Q: What does PBEsol give for BeCdSe2(100) surface (Pna21) (13.5 Å thick)?
A: The surface energy is 0.4 J/m^2.

Task: estimate the r2SCAN result for In4AlP2As3 (Cm).
Answer: harmonic average of the effective mass of holes over crystal directions 0.152 m₀

Task: estimate the r2SCAN result for CdHg5S2Te4 (P3m1).
Answer: calculated HOMO-LUMO energy gap ΔEHL 0.000 eV

Task: estimate the OFR2 result for In at the Zn position in LaPd4ZnAl2 (R-3m) (1/4 substitution).
Answer: average DOS within approximately ±0.4 eV of the Fermi level 0.460 states/eV per atom

Task: estimate the HSE06 result for TiTa2Nb2(110) surface (C2/m) (13.0 Å thick) (remark: doubtful: it includes the strain energy of another functional's geometry).
Answer: surface energy 2.6 J/m^2

Q: What does HSE06 give for Y3Ag2Ga (C2/m)?
A: The average DOS within approximately ±0.4 eV of the Fermi level is 0.606 states/eV per atom.

Q: What does PBEsol give for the (110) surface of VMo3 (Fm-3m) (6.5 Å film)?
A: The surface energy is 3.3 J/m^2.

Q: What does BEEF-vdW give for CeAl(110) surface (Cmcm) (8.6 Å thick)?
A: The average DOS within approximately ±0.2 eV of the Fermi level is 2.554 states/eV per atom, the spin polarization near EF is 67.24 % and the highest spin magnetic moment among all atomic sites is 1.122 μ_B.

Task: estimate the WC result for Ag3In(001) surface (Pmmn) (15.3 Å thick).
Answer: average DOS within approximately ±0.2 eV of the Fermi level 0.274 states/eV per atom

Task: estimate the HSE06 result for ScPd6PbGe (P-6).
Answer: calculated band gap 0.0 eV

Task: estimate the r2SCAN+rVV10 result for Ni2CuAl5 (R3m).
Answer: average DOS within approximately ±0.2 eV of the Fermi level 0.394 states/eV per atom

Q: What does N12 give for Ti5NbCo6 (Immm) (remark: doubtful: it includes the strain energy of another functional's geometry)?
A: The formation energy per atom is -0.4 eV/atom.

Q: What does HSE06 give for orthorhombic-I HfO2(010) surface (Pbca) (15.0 Å thick)?
A: The E_vac − E_VBM is 8.1 eV.

Task: estimate the HSE06 result for Mg2Zn3Se4Te(11-20) surface (R3m) (8.2 Å thick).
Answer: mean nearest-neighbour (NN) spacing 2.473 Å, extent of the slab's atomic coordinates along the surface normal 7.462 Å and shortest interatomic distance 2.392 Å

Q: What does PBEsol give for Li2SrGeS4(100) surface (I-42m) (6.5 Å thick)?
A: The calculated minimum direct band gap is 2.842 eV.
As measured, bulk Li2SrGeS4 (tetragonal, I-42m) has a band gap of 3.75 eV.

Q: What does r2SCAN give for a neutral Al-on-Si antisite in Ti3Al3Si2C4 (P-3m1) (48-atom cell, from the pure elements) (remark: doubtful: the cells may differ in a second way, such as a distortion that only some of them made, so their differences needn't come from the stated change)?
A: The formation energy is 0.1 eV.